Simulation summary

## Ba$_2$PrInSe$_5$ [Cmc2$_1$]
r²SCAN+rVV10 shifted to the HSE06 gap results
refractive index at 589 nm (along a): 2.84
refractive index at 589 nm (along b): 2.67
refractive index at 589 nm (along c): 2.81

## C$_{12}$H$_9$BrN$_2$O [P$\bar{1}$]
r²SCAN+rVV10 shifted to the HSE06 gap results
refractive index at 589 nm (at 34° from b): 1.54
refractive index at 589 nm (at 22° from a): 1.96
refractive index at 589 nm (at 41° from c): 2.24

## ordered Zr$_{0.75}$Ti$_{0.25}$O$_2$ [I$\bar{4}$2m]
r²SCAN shifted to the HSE06 gap results
refractive index at 589 nm (across c): 2.27
refractive index at 589 nm (along c): 2.15

## YPSe$_2$S$_2$ [P$\bar{1}$]
r²SCAN+rVV10 shifted to the HSE06 gap results
refractive index at 589 nm (at 28° from c): 2.46
refractive index at 589 nm (at 31° from b): 2.59
refractive index at 589 nm (at 13° from a): 2.67

## Rb$_3$AuHCl [P2$_1$/m]
r²SCAN+rVV10 shifted to the HSE06 gap results
refractive index at 589 nm (nearly perpendicular to the ab plane): 1.84
refractive index at 589 nm (at 7° from a): 1.87
refractive index at 589 nm (along b): 1.90

## KCeCoF$_6$ [P$\bar{3}$1c]
r²SCAN+U shifted to the HSE06 gap results
refractive index at 589 nm (across c): 1.45
refractive index at 589 nm (along c): 1.41

## C$_{17}$H$_{15}$ClO$_2$ [P2$_1$]
r²SCAN+rVV10 shifted to the HSE06 gap results
refractive index at 589 nm (at 7° from a): 1.68
refractive index at 589 nm (along b): 1.87
refractive index at 589 nm (nearly perpendicular to the ab plane): 2.66

## RbTl2WF6 [C2/m]
r²SCAN+U shifted to the HSE06 gap results
refractive index at 589 nm (at 20° from c): 1.78
refractive index at 589 nm (along b): 1.80
refractive index at 589 nm (at 11° from a): 1.82